Computed values

[MACE-MPA-0 (machine-learned potential)] orthorhombic CrCu₅ (space group Cmmm, orthorhombic): bulk modulus = 125 GPa
[r2SCAN meta-GGA] tetragonal Ni₈Mg (space group I4/mmm, tetragonal), fixed Ni₈Al cell: bulk modulus = 208 GPa
[r2SCAN meta-GGA] zinc-blende CdSe (space group F-43m): bulk modulus = 52 GPa [observed: CdSe (wurtzite, P63mc): bulk modulus 53.7 GPa]
[MACE-MPA-0 (machine-learned potential)] monoclinic Li₃NpS₄ (space group C2/c, monoclinic): bulk modulus = 35 GPa